{"formula": "tetragonal sodium zinc arsenate", "sg": "No. 82", "case": "+2% strain along [100], no Poisson relaxation", "xc": "LDA", "E_strain [meV/atom]": 1.332, "σ (uniaxial, tension positive) [GPa]": 1.541}